Computed values

* bixbyite indium sesquioxide, Be$_\text{In}$, Wyckoff 24d, CN = 6 (O), d$_{avg}$ = 2.19 Å: DFT-r2SCAN shortest Be–O separation, defect charge +3 1.59 Å, beryllium displacement from the lattice site in the +3 charge state 0.85 Å, shortest Be–O separation, defect charge +2 1.66 Å, beryllium displacement from the lattice site in the +2 charge state 0.66 Å, shortest Be–O separation, defect charge +1 1.65 Å, beryllium displacement from the lattice site in the +1 charge state 0.55 Å